Computed values

1. Ca2Nb2O7 (Fd-3m), (111) surface: DFT (r2SCAN) surface energy 1.36 J m⁻²
2. MgZn2S3 (Cmc21, orthorhombic): r²SCAN+rVV10 κ_L along the highest-κ direction at 300 K (r2SCAN, BTE) 17.01 W m-1 K-1
3. CuAl2AsSe2 (I-4m2, tetragonal), temperature: 300, grain: 1: DFT (r2SCAN) κ_ph ∥ c (300 K, BTE, r2SCAN) 4.58 W m-1 K-1
4. MgSnAsP (Cc, monoclinic), temperature: 300: r²SCAN+rVV10 κ_ph ∥ c (300 K, BTE, r2SCAN) 13.68 W m-1 K-1
5. ScNiAl2 (021) (Cmcm, orthorhombic), non-spin-polarized: DFT (r2SCAN) work function Φ 3.90 eV
6. Mg2Si (Fm-3m): Boltzmann equation in the hybrid HSE06 relative weight of the Wigner coherence term in κ_lat at 300 K (BTE with the HSE06 hybrid functional) 1.00 %, max-to-min anisotropy ratio of the phonon thermal conductivity at 300 K from HSE06 BTE calculations 1.00, lattice contribution to the thermal conductivity at 300 K, minimized over direction (Boltzmann equation, HSE06 hybrid functional) 11.65 W m-1 K-1, mean relative phonon linewidth at 300 K (BTE, HSE06) 1.50 %, directionally averaged HSE06 κ_L at 300 K 11.65 W m-1 K-1; vs lab value: thermal conductivity 8 W/(m K) (300 K, lattice part, approximate)
7. NaGdCu2F8 (I422, tetragonal): r²SCAN+U cell volume per atom 12.5 Å^3/atom
8. NaSn3 (Pm-3m, cubic): DFT (r2SCAN) bulk elastic modulus 43 GPa